Simulation summary

With transition-state theory on r2SCAN+rVV10 (no better than guessing on published processes), we obtain for the initial uptake of MoO2Cl2 after the inhibitor (dimethylamino)trimethylsilane (100 Pa; a full layer wherever it stays) on bare Co(0001) versus amorphous HfO2 with 6.7 OH per nm² (precursor at 10 Pa) (remark: this method missed its lab check on sticking probabilities; first steps on ideal surfaces, not a film's selectivity; one patch of a glass that a learned potential made; this approach missed its lab check on selectivity; uptake on Co(0001) is rough) a log10 of the uptake selectivity for Co(0001) over HfO₂ (ratio of rates) at 250 °C of 2.0.